First-principles data

Q: What does DFT-PBEsol give for Al_i diffusion along the CsCl-type RuAl Σ5 (210)[001] symmetric tilt boundary (remark: not checked against measurements; the defect's lowest form includes an antisite, and might come apart)?
A: The E_seg relative to the same defect in bulk RuAl (negative = bound) is -3.79 eV.

Q: What does DFT (r2SCAN) give for diffusion of the Al self-interstitial along the coincidence interface of RuAl(110) with Ta-terminated WC-type TaN(0001) (6:10 lattice match, 24.7° rotation, strains of 1.6% and -0.5% in TaN) (remark: this method missed its lab check; an idealized interface; the defect's lowest form includes an antisite, and might come apart)?
A: The E_seg relative to the same defect in bulk RuAl (negative = bound) is -1.18 eV.